DFT results

r2SCAN ΔSCF on r2SCAN+rVV10 geometries run on dried amorphous SiO2, with strained, exposed Si and 1.4 free OH per nm², surface O atom (bonded to Si, and to Hf of the adsorbate; 0.2 Å below the adsorbate-free surface's top heavy atom) beside reacted HfI4 (inserted into a surface Si-O bond), coverage 0.69 per nm² (remark: its lab check passed, but had no case like this; one small patch, and a learned potential made the glass; the surface is metastable, as it has a lower form; other products may be lower) finished: O 1s XPS binding energy referred to the vacuum level of the surface before adsorption and calibrated to a single measured peak = 537.11 eV, O 1s CLS relative to the substrate component = -1.06 eV, initial-state contribution to the substrate-referenced oxygen 1s binding-energy shift = 0.00 eV, core-hole screening contribution to the O 1s BE shift relative to the substrate signal = -1.06 eV
PBEsol ΔSCF on r2SCAN+rVV10 geometries run on hydroxylated monoclinic HfO2(-111) surface (2.3 terminal OH/nm², 2.3 bridging OH/nm²), O atom (bonded to C, and to Hf of the surface) of intact adsorbed HCOOH, adsorbed at an areal density of 0.76/nm² (remark: its lab check passed, but had no case like this; at best metastable, as a reacted form is lower) finished: O 1s XPS binding energy referred to the vacuum level of the surface before adsorption and calibrated to a single measured peak = 537.81 eV, O 1s CLS relative to the substrate component = 2.46 eV
r2SCAN ΔSCF on r2SCAN+rVV10 geometries run on α-Al2O3 (0001) (hydroxylated, bridging OH: 15.3 nm⁻²), O atom (in C2F3O2; bonded to C; accepting an H bond from O) of the adsorbed product of the step OH* + CF3COOH → O2CCF3* + H2O, adsorbed at an areal density of 0.73/nm² (remark: its lab check passed, but had no case like this; the product may have lower forms; less sure, as electrons probably drifted into a level that the hole pulls down) finished: O 1s XPS binding energy referred to the vacuum level of the surface before adsorption and calibrated to a single measured peak = 536.35 eV, O 1s CLS relative to the substrate component = 2.11 eV, core-hole screening contribution to the O 1s BE shift relative to the substrate signal = 0.53 eV